Computed values

At the DD-r²SCANH level, Ir substituting for Si in orthorhombic SiSe2 in Ibam (1 in 12) shows a theoretical energy of the lowest unoccupied state relative to the highest occupied state of 1.955 eV, a total spin moment per cell of 1 μB and a max. atomic spin moment m_s of 0.538 μB.
According to DFT-PBEsol, a neutral Ca-on-Sb antisite defect in hexagonal CaSb in P63/mmc, hexagonal (supercell of 32 atoms) has a theoretical energy of the lowest unoccupied state relative to the highest occupied state of 0.000 eV.
According to SOGGA, a Br dopant on a Te site in stannite-type Cu2HgSnTe4 (on 1 of 16 sublattice sites) has a theoretical energy of the lowest unoccupied state relative to the highest occupied state of 0.000 eV.
At the DFT (LDA) level, monoclinic CaSb7Te6 in Cm, monoclinic (middle impurity pair) shows a theoretical energy of the lowest unoccupied state relative to the highest occupied state of 0.000 eV.